First-principles data

crystal; space group; case; functional; remark; result
polar orthorhombic (Pca21) HfO2 with 50% Zr on the cation sites, the dopants filling adjacent cation planes in turn, normal to the a axis; -; zero stress, Hf16Zr16O64 supercell, single domain, axis 1 ∥ long axis, axis 3 ∥ P (fluorite reference); r²SCAN; not checked against measurements; "C44 92 GPa; C55 89 GPa; C66 130 GPa"
amorphous InGaZnO4; -; "O atom (neighbours Ga at 1.89 Å (which has 4 O), Zn at 2.00 Å (4 O), Zn at 2.12 Å (4 O), Zn at 2.13 Å (4 O); 2.41 Å from the defect) at an O vacancy (charge 0; the missing O was bonded to 1 In and 3 Zn; nearest metals In at 1.5 Å, Zn at 2.0 Å, Zn at 2.1 Å, Zn at 2.2 Å and Ga at 3.9 Å), 1 eV broadening, energies calibrated against the measured ZnO peak"; r²SCAN with a full core hole; "such values missed their lab check; a learned potential made the glass"; "O K-edge onset energy (σ = 0.25 Mb) 532.27 eV; intensity-weighted mean energy of the O K-edge absorption (528–548 eV) 538.39 eV; 1st peak energy in O K-XANES (of 2 peaks) 534.8 eV; energy position of oxygen K-edge XANES peak 2 of 2 545.0 eV"
non-crystalline In-Ga oxide of metal composition In:Ga = 1:5; -; "O atom (bonded to 2 In and 2 Ga; 2.94 Å from the defect) at an O vacancy holding one H (charge -1; as H on metal; the missing O was bonded to 3 Ga; nearest metals Ga at 1.9 Å, Ga at 2.0 Å, Ga at 2.6 Å, Ga at 3.2 Å and Ga at 3.4 Å)"; r²SCAN; "not checked against measurements; a learned potential made the glass; metals trap two of the electrons, and in HSE06 such forms are almost never as stable as charge +1; without the cell's charged background, about 0.2 eV higher per unit of positive charge; with the core hole its sign may differ"; "initial-state O 1s core-level shift (CLS) from the mean O binding energy in the defect-free film 0.10 eV; initial-state O 1s core-level shift (CLS) from the same atom's binding energy in the pristine structure 0.01 eV"
gas-phase reaction AlH2(NiPr2) → AlH + HNiPr2; -; -; transition-state theory on PBE0-D3(BJ); not checked against measurements; "log10 k∞ (s⁻¹) at 200 °C -15.5; log10 k∞ (s⁻¹) at 300 °C -10.4; log10 k∞ (s⁻¹) at 400 °C -6.9"
the gas-phase dissociation AlH2(PH3) → AlH2 + PH3; -; -; B2GP-PLYP-D3(BJ)//ωB97X-D3(BJ); not checked against measurements; energy required to break the bond at T = 0 K 0.57 eV
one H sitting in an O vacancy of amorphous In-Ga oxide having In:Ga = 3:1; -; q = +1, H–In = 1.86 and 1.91 Å, nearest O at 2.37 Å from H; r²SCAN; "a learned potential made the glass; this method's wavenumbers just missed their lab check"; "highest harmonic vibrational frequency of H 1378 cm⁻¹; Bader net charge on hydrogen -0.44 e"
bare W(110); -; "reaction HfCp2Me2 → Hf(C5H5)2Me* + Me* (HfCp2Me2 = bis(cyclopentadienyl)dimethylhafnium) at a full inhibitor layer of acetylacetone (enol) (bound by Hacac → C5H7O2* + ½ H2; 2.7 per nm²), less one molecule per cell,, 1.48 nm² cell, gas at 10 Pa"; transition-state theory on optB88-vdW//r²SCAN+rVV10; "not checked against measurements; no saddle was found; the product can fall back, so it assumes a further step that takes 1 s; the products lie above the transition state; with estimated vibrations"; "log10 of the site-normalized net reaction rate in s⁻¹ at 150 °C, with competing channels neglected -9.8; log10 of the site-normalized net reaction rate in s⁻¹ at 250 °C, with competing channels neglected -8.1; log10 of the site-normalized net reaction rate in s⁻¹ at 350 °C, with competing channels neglected -9.1"
diamond cubic silicon; -; Al at an interstitial site (Al_{i}), charge +1, atom: Si with 4 Si at 2.36 to 2.42 Å and 1 Al at 2.48 Å, 2.5 Å from the defect; PBEsol ΔSCF on r²SCAN geometries; "such values missed their lab check; one k-point can split like atoms by about 0.3 eV; the frozen core may make Si's shifts 10 to 20% too large"; Si 2p core-level shift (CLS) referenced to the ideal bulk crystal 0.63 eV
gas-phase dissociative ionization e⁻ + Sn(hmds)2 → Sn(hmds) + hmds⁺ (rearranged) + 2 e⁻; -; hmds: bis(trimethylsilyl)amido; PBE0-D3(BJ)//ωB97X-D3(BJ); not checked against measurements; thermochemical threshold at 0 K 8.89 eV
monoclinic hafnium dioxide; -; Sn atom occupying a Hf lattice site (Sn_{Hf}), neutral, 1e20 defects/cm³, axes a < b < c; HSE06 (partly with r²SCAN force constants) + T-matrix and Boltzmann transport; "the same calculation in r2SCAN missed its lab check; the host's anharmonic force constants fit less well than usual"; "κL along a at room temperature 12.5 W/(m K); lattice thermal conductivity along the b axis at room temperature 13.4 W/(m K); κph (⊥ ab, T = 300 K) 10.8 W/(m K)"
halite-type Ga0.75Sc0.25N with boron replacing 2.08% of the host cations; -; zero stress, one Ga35Sc12BN48 special quasirandom structure (SQS); HSE06 on r²SCAN+rVV10 geometries; not checked against measurements; "E_VBM − E_VBM(wurtzite), aligned at the anions 0.53 eV; CBM relative to wurtzite CBM (aligned at the anions) -0.34 eV"
Al self-diffusion along the coincidence interface of Al(111) with N-terminated TiN(111); -; periodic interface cell with 13:12 surface cells, 16.1° between the lattices, TiN strain -1.7% × -1.7%; PBEsol; "the same calculation in r2SCAN missed its lab check; an idealized interface; the clean interface may be only metastable; may depend on the cell's width"; Al self-interstitial formation energy 2.13 eV
amorphous SiO2 surface with an OH density of 4.1 nm⁻²; -; "reaction O-H* + Hf(NMe2)4 → O-Hf(NMe2)3* + HNMe2 (Hf(NMe2)4 = tetrakis(dimethylamido)hafnium) at a full inhibitor layer of trimethoxy(propyl)silane (bound by Si(nPr)(OMe)3 + H* → SiC5H13O2* + CH4O; 2.8 per nm²), less one molecule per cell,, surface cell area 1.45 nm², p = 10 Pa"; transition-state theory on ωB97M-V//r²SCAN+rVV10; "not checked against measurements; one patch of a glass that a learned potential made; the slab has a lower form; with estimated vibrations"; "log10 of the site-normalized net reaction rate in s⁻¹ at 150 °C, with competing channels neglected 4.1; log10 of the site-normalized net reaction rate in s⁻¹ at 250 °C, with competing channels neglected 3.3; log10 of the site-normalized net reaction rate in s⁻¹ at 350 °C, with competing channels neglected 2.2"
the 180° domain wall on (21-30) in wurtzite Al0.917Y0.083N; -; an IDB* with a kink every 2½ cells, whose step moves those kinks, one random arrangement of 216 sites; r²SCAN+rVV10; not checked against measurements; domain wall energy density 268 mJ/m²
α-aluminium oxide; -; Si atom occupying an Al lattice site (Si_{Al}), charge 0, spin 1/2, about C3 symmetry, nucleus: Al with 6 O at 1.92 Å, 2.81 Å from the atom with the most spin; r²SCAN on HSE06 geometries; "this charge is never the stable one; the isotropic part lacks core polarization"; "²⁷Al Fermi contact coupling A_iso -11.2 MHz; b(²⁷Al) = (A∥ − A_iso)/2 0.72 MHz"
aqueous cleavage of the Si-Cl bond of Si(OSiH3)(OH)2-Cl (a cluster model of SiO2 with leftover Cl) by F⁻; -; associative pathway, 3 additional explicit waters, etchant concentration 1 mol/L; r²SCAN-D4/SMD//B3LYP-D4; this method missed its lab check; "effective activation Gibbs energy at 25 °C (maximum rise above the lowest preceding minimum, reactants included) 23.2 kJ/mol; common logarithm of the transition-state theory (TST) rate per bond per second in 1 molar etchant at 25 °C 8.7"
nickel monoaluminide (NiAl); Pm-3m, cubic; Pd atom occupying a Ni lattice site (Pd_{Ni}); RPBE + defect scattering theory; "not checked against measurements; may not be converged with the cell's size"; dρ_0/dc (c → 0) 0.262 μΩ cm per at.%
amorphous 2:2:1 indium-gallium-zinc oxide; -; "Ga atom (bonded to 4 O; 3.93 Å from the defect) at interstitial H (charge +1; as a hydroxyl; nearest metals Ga at 2.5 Å, Zn at 2.6 Å, In at 2.8 Å, In at 2.8 Å and In at 3.0 Å)"; HSE06 on r²SCAN geometries; "such values missed their lab check; a learned potential made the glass"; ⁷¹Ga QCC (C_Q) -15.1 MHz
Mg-Nb codoped zincblende GaN with 25% and 12.5% of the cations replaced, respectively; -; zero stress, one Ga30Mg12Nb6N48 special quasirandom structure (SQS); HSE06 on r²SCAN+rVV10 geometries; this method missed its lab check; calculated Eg (counting any defect levels) 2.18 eV
non-crystalline In-Ga oxide of metal composition In:Ga = 1:1; -; "O atom (bonded to 4 In; 3.28 Å from the defect) at an O vacancy (charge +2; the missing O was bonded to 2 In and 1 Ga; nearest metals Ga at 2.5 Å, In at 2.5 Å, In at 2.6 Å, Ga at 2.7 Å and In at 3.4 Å)"; LAK on r²SCAN geometries; "such values missed their lab check; a learned potential made the glass"; C_Q(¹⁷O) -2.45 MHz
ruthenium metal (Ru); P6_3/mmc, hexagonal; Si solute–vacancy exchange jump into a neighboring Ru site, migration path of 2.7 Å, initial-to-final site vector (1, 1, 0) in crystal coordinates; PBEsol; not checked against measurements; migration energy Em 0.59 eV
amorphous SiO_x network with stoichiometry x = 1.75 (represented by Si40O70); -; one H2 molecule, bottleneck geometry for a single cell: centre to nearest atom of the empty glass 1.91 Å, ring composition 7 Si and 5 O, shortest guest–glass separation H···O 2.19 Å; rev-vdW-DF2 on r²SCAN+rVV10 geometries; "not checked against measurements; the glass is a bond-switching model"; "overall permeation barrier along the optimal minimum-energy path (MEP) through the glass, referenced to the isolated gas species 0.54 eV; energy barrier for diffusion along the easiest path through the glass (highest point minus lowest-energy site) 0.69 eV"
CaGe2Zn2; I4/mmm, tetragonal; at the r2SCAN equilibrium geometry; HSE06; -; average Fermi velocity 8.37 ×10⁵ m/s
gaseous WEtCl4; -; name: tetrachloro(ethyl)tungsten; ωB97M-V//ωB97X-D3(BJ); not checked against measurements; adiabatic EA 3.07 eV